compound & space group & system & functional & remark & result \\
\hline
CdZn3S3Se & R3m & +4.5% shear deformation between [0001] and [11-20] & PET-MAD-S 1.6 (machine-learned potential) & - & min. optical phonon freq. at Γ (imag. as negative) 39.11 cm-1 \\
Ga3BP4 & R3m & -2% uniaxial strain along [0001] & BEEF-vdW & - & calculated Eg 0.68 eV \\
WRuCu2 & I4/mmm & - & DFT-HSE06 & doubtful: it includes the strain energy of another functional's geometry & formation enthalpy 0.29 eV/atom \\
Mg3NiO4 & Pm-3m & - & SCAN+rVV10 & - & largest atomic spin magnetic moment 1.560 Bohr magnetons \\